1. Y2RuNi3Ga4 (P-4m2), neutral Ni vacancy (4-fold site), 30-atom cell: r2SCAN meta-GGA mean outward displacement of first-shell atoms from the defect site -0.089 Å, largest displacement of a host atom 0.226 Å
2. CaMg2La (Fm-3m), neutral Mg-on-Ca antisite, 32-atom cell: r2SCAN meta-GGA mean outward displacement of first-shell atoms from the defect site -0.112 Å, largest displacement of a host atom 0.112 Å
3. TaWMo2 (P4/mmm), neutral Ta vacancy (VTa), 32-atom cell: r2SCAN meta-GGA mean outward displacement of first-shell atoms from the defect site -0.029 Å, largest displacement of a host atom 0.031 Å
4. SrAuBi (F-43m), neutral Au vacancy (VAu), 24-atom cell: r2SCAN meta-GGA mean outward displacement of first-shell atoms from the defect site -0.103 Å, largest displacement of a host atom 0.294 Å
5. SrCoNiP2 (I-4m2), neutral Ni-on-Co antisite defect (NiCo), 25-atom cell: DFT (PBEsol) mean outward displacement of first-shell atoms from the defect site 0.026 Å, largest displacement of a host atom 0.027 Å
6. HfTiSi (P31m), neutral Hf vacancy (VHf), 27-atom cell: r2SCAN meta-GGA mean outward displacement of first-shell atoms from the defect site -0.020 Å, largest displacement of a host atom 0.133 Å
7. MgGa2SnN4 (Pm), neutral Mg vacancy (VMg), 32-atom cell: HSE06 hybrid DFT mean outward displacement of first-shell atoms from the defect site 0.080 Å, largest displacement of a host atom 0.249 Å
8. Zr2VAl3 (R-3m), neutral vanadium vacancy (Vac_V), 24-atom cell: r2SCAN meta-GGA mean outward displacement of first-shell atoms from the defect site -0.008 Å, largest displacement of a host atom 0.073 Å
9. Hf2ZrS2Se4, neutral Hf vacancy (VHf) in a sheet, 27-atom cell: r2SCAN meta-GGA (remark: doubtful: the cell, or its vacuum, may be too small for this result) mean outward displacement of first-shell atoms from the defect site 0.262 Å, largest displacement of a host atom 1.070 Å
10. SnSi5C4Ge2 (Pmm2), neutral Ge-on-Sn antisite defect (GeSn), 48-atom cell: r2SCAN meta-GGA mean outward displacement of first-shell atoms from the defect site -0.145 Å, largest displacement of a host atom 0.154 Å
11. BaYF5 (P4/mmm), neutral Y vacancy, 28-atom cell: r2SCAN meta-GGA mean outward displacement of first-shell atoms from the defect site 0.256 Å, largest displacement of a host atom 0.259 Å
12. SnGe4Si (P1), neutral Sn vacancy (VSn) (next to 4 Ge), 24-atom cell: r2SCAN meta-GGA mean outward displacement of first-shell atoms from the defect site -0.170 Å, largest displacement of a host atom 0.434 Å
13. Na2AcBiSe4 (P2/m), neutral Bi-on-Ac antisite defect (BiAc), 32-atom cell: r2SCAN meta-GGA mean outward displacement of first-shell atoms from the defect site -0.113 Å, largest displacement of a host atom 0.129 Å
14. SrMg5Zn2 (Immm), neutral Mg vacancy (9-fold site), 24-atom cell: r2SCAN meta-GGA mean outward displacement of first-shell atoms from the defect site -0.016 Å, largest displacement of a host atom 0.180 Å
15. Mg4Pb4S7Se (C2/m), neutral S vacancy (VS) (site 4 of 4), 32-atom cell: r2SCAN meta-GGA mean outward displacement of first-shell atoms from the defect site 0.046 Å, largest displacement of a host atom 0.255 Å
16. Fe2AlGe (Pm-3m), neutral Al-on-Ge antisite defect (AlGe) (site 2 of 2), 32-atom cell: r2SCAN meta-GGA mean outward displacement of first-shell atoms from the defect site 0.050 Å, largest displacement of a host atom 0.114 Å
17. In4Al2PAs5 (P3m1), neutral Al-on-As antisite (site 5 of 5), 36-atom cell: r2SCAN meta-GGA mean outward displacement of first-shell atoms from the defect site 0.034 Å, largest displacement of a host atom 0.193 Å
18. Nb2Te3 (P21/m), neutral Nb vacancy (VNb) (8-fold site), 30-atom cell: r2SCAN meta-GGA mean outward displacement of first-shell atoms from the defect site -0.020 Å, largest displacement of a host atom 0.319 Å
19. Sr4GeSeI2 (P2/m), neutral Ge vacancy (VGe), 32-atom cell: r2SCAN meta-GGA mean outward displacement of first-shell atoms from the defect site 0.086 Å, largest displacement of a host atom 0.095 Å
20. MnNi5P (P4/mmm), neutral P-on-Mn antisite defect (PMn), 28-atom cell: r2SCAN meta-GGA mean outward displacement of first-shell atoms from the defect site -0.050 Å, largest displacement of a host atom 0.089 Å
21. SrGe2 (Pnma), neutral Sr vacancy (11-fold site), 24-atom cell: HSE06 hybrid DFT mean outward displacement of first-shell atoms from the defect site -0.050 Å, largest displacement of a host atom 0.854 Å
22. Ag3SnSe3 (R-3), neutral Sn-on-Ag antisite, 28-atom cell: r2SCAN meta-GGA mean outward displacement of first-shell atoms from the defect site 0.035 Å, largest displacement of a host atom 0.459 Å
23. La2Ni3Ga2 (P21/m), neutral La vacancy (VLa) (12-fold site), 28-atom cell: r2SCAN meta-GGA mean outward displacement of first-shell atoms from the defect site -0.143 Å, largest displacement of a host atom 0.191 Å
24. Sn3Ge4 (Cm), neutral Ge vacancy (VGe) (site 4 of 8), 42-atom cell: r2SCAN meta-GGA mean outward displacement of first-shell atoms from the defect site -0.582 Å, largest displacement of a host atom 2.171 Å